Computed values

With PBE, we obtain for LuGaGe [P-6m2] an E_f of -0.5 eV per atom.
Calculations on Pb₂ZrTiO₆ [P4/mmm] with r2SCAN (remark: doubtful: it includes the strain energy of another functional's geometry) yield an E_f of -2.6 eV per atom.
Calculations on Zr₃GeO₈ [Immm] with PBEsol (remark: doubtful: it includes the strain energy of another functional's geometry) yield an E_f of -3.0 eV per atom.
Calculations on Sr₂SiN₂Cl₂ [C2/m] with SevenNet-0 (machine-learned potential) yield an E_f of -1.4 eV per atom.
With MACE-MPA-0 (machine-learned potential), we obtain for Ba₆AgIn [P-6m2] an E_f of -0.1 eV per atom.
Calculations on PbSi5C4Ge2 [R3] with PBEsol yield an E_f of 0.4 eV per atom.
With PET-OMAD-S (machine-learned potential), we obtain for Ge₂S₃Te [P3m1] (remark: doubtful: it includes the strain energy of another functional's geometry) an E_f of -0.2 eV per atom.
With LAK, we obtain for Ru2SnSeS2 [Pc] (remark: doubtful: it includes the strain energy of another functional's geometry) an E_f of -0.4 eV per atom.
Calculations on Zr₃HfO₈ [P-4m2] with MACE-MPA-0+D3(BJ) (machine-learned potential) yield an E_f of -3.6 eV per atom.
Calculations on CaSnO₃ [P4mm] with MACE-MPA-0+D3(BJ) (machine-learned potential) yield an E_f of -2.4 eV per atom.
Calculations on NaSi [C2/c] with PBE yield an E_f of 0.0 eV per atom.
Calculations on CoIr2Si6 [I4/mmm] with PET-OMat-S (machine-learned potential) yield an E_f of -0.5 eV per atom.
Calculations on Al₂InGaO₆ [P-6m2] with r2SCAN (remark: doubtful: it includes the strain energy of another functional's geometry) yield an E_f of -2.2 eV per atom.
With PET-OMat-S (machine-learned potential), we obtain for In₂AlSbAs₂ [Imm2] an E_f of -0.2 eV per atom.
Calculations on MgZnO₂ [P-4m2] with r2SCAN yield an E_f of -2.3 eV per atom.
Calculations on PbSiGe₂ [P3m1] with optB86b-vdW (remark: doubtful: it includes the strain energy of another functional's geometry) yield an E_f of 0.3 eV per atom.
Calculations on PtPdMn₄ [R-3m] with PBE (remark: not the ground state) yield an E_f of 0.3 eV per atom.
Calculations on In₂Ga₂Se₃Te [P3m1] with LDA (remark: doubtful: it includes the strain energy of another functional's geometry) yield an E_f of -0.4 eV per atom.
With PET-OMat-S (machine-learned potential), we obtain for AlGaNAs [R3m] an E_f of -0.3 eV per atom.
With PBE, we obtain for TiSiN₂O [P2₁] an E_f of -1.7 eV per atom.
Calculations on Ge₆SiC₅ [Cm] with SevenNet-0 (machine-learned potential) (remark: doubtful: it relaxed to a cell whose proportions differ from the given one's by over 8%) yield an E_f of 0.6 eV per atom.
With PBE, we obtain for Ca₂GeO₄ [P2₁/c] (remark: doubtful: it includes the strain energy of another functional's geometry) an E_f of -2.5 eV per atom.
With PBEsol, we obtain for Ti3Ni3Ge2Si [P-6] an E_f of -0.8 eV per atom.
Calculations on Si₅C₄Ge [R3m] with PBEsol yield an E_f of 0.0 eV per atom.
With LDA, we obtain for TaNbP₂ [Imm2] an E_f of -1.1 eV per atom.
Calculations on AgFeHf₂F₁₁ [C2/m] with PBE+U yield an E_f of -3.5 eV per atom.
Experimentally, AgSbSe2 (Fm-3m) has a formation enthalpy of -91 kJ/mol (298 K, EMF). Calculations on AgSbSe₂ [P3m1] with PBE yield an E_f of -0.1 eV per atom.
Calculations on InGa₂Al₂As₅ [R3m] with PBEsol yield an E_f of -0.3 eV per atom.
With rev-vdW-DF2, we obtain for Sn₄SSe₇ [Pm] an E_f of -0.3 eV per atom.
Calculations on MnZn₂Te₃ [Cm] with PBE yield an E_f of -0.3 eV per atom.
Calculations on In₃PAsSb [Imm2] with PET-OMAD-S+D3(BJ) (machine-learned potential) yield an E_f of -0.1 eV per atom.
Calculations on WMoO₆ [Pmm2] with PBEsol yield an E_f of -2.1 eV per atom.